Simulation summary

r2SCAN+rVV10 gives a cobalt-on-copper substitution in CuRh2 (P-3m1) (1 in 9) (remark: doubtful) a net spin magnetization integrated over the cell of 3.763 μB.
hybrid DFT (HSE06) predicts that Sb substituting for Te (next to 4 Hg) in CdHg4Te5 (I-4) (1 in 15) (remark: doubtful) has a net spin magnetization integrated over the cell of 0.250 μB and a largest local magnetic moment (spin contribution) of 0.037 μB.
PBEsol+U gives a copper-on-magnesium substitution (site 2 of 2) in CdMg6O8Zn (Cmmm) (1 in 12) a net spin magnetization integrated over the cell of 0.998 μB and a largest local magnetic moment (spin contribution) of 0.651 μB.
DFT (r2SCAN) gives Mn substituting for Cu in Cu2Al2S3Se (C2) (1 in 8) (remark: doubtful: the moment doesn't fit the electron count, so bands are partly filled on this k-mesh) a net spin magnetization integrated over the cell of 4.111 μB and a largest local magnetic moment (spin contribution) of 3.789 μB.
DFT (r2SCAN) predicts that a selenium-on-bromine substitution (4-fold site) in Br3Cs (Pnma) (1 in 24) has a net spin magnetization integrated over the cell of 1 μB and a largest local magnetic moment (spin contribution) of 0.390 μB.
DFT (PBEsol) gives a titanium-on-phosphorus substitution in BaMnP2S8 (P-3) (1 in 6) (remark: doubtful: the moment doesn't fit the electron count, so bands are partly filled on this k-mesh) a net spin magnetization integrated over the cell of 8.291 μB and a largest local magnetic moment (spin contribution) of 2.504 μB.
WC gives a tin-on-phosphorus substitution in AuCaP (P6_3/mmc) (1 in 8) (remark: doubtful) a net spin magnetization integrated over the cell of 0.454 μB and a largest local magnetic moment (spin contribution) of 0.071 μB.
vdW-DF predicts that a lead-on-iron substitution in FeIr3 (Pm-3m) (1 in 8) (remark: doubtful: the result may owe much to the strain of another method's geometry) has a net spin magnetization integrated over the cell of 20.51 μB and a largest local magnetic moment (spin contribution) of 2.632 μB.
DFT (PBEsol) predicts that P substituting for S in Li6S2Se (C2/m) (1 in 8) has a net spin magnetization integrated over the cell of 0.999 μB and a largest local magnetic moment (spin contribution) of 0.271 μB.
DFT (PBEsol) gives a neutral fluorine-site vacancy (site 1 of 2) in F6Li2Pb (R3) (36-atom cell) a net spin magnetization integrated over the cell of 1 μB and a largest local magnetic moment (spin contribution) of 0.164 μB.
DFT (PBEsol) gives a neutral nitrogen-site vacancy (3-fold site) in Hf3N2O3 (Cmc2_1) (32-atom cell) (remark: doubtful) a net spin magnetization integrated over the cell of 0.500 μB and a largest local magnetic moment (spin contribution) of 0.039 μB.
DFT (r2SCAN) gives a molybdenum-on-phosphorus substitution in Ag3PS4 (Pmn2_1) (1 in 4) a net spin magnetization integrated over the cell of 1 μB and a largest local magnetic moment (spin contribution) of 0.631 μB.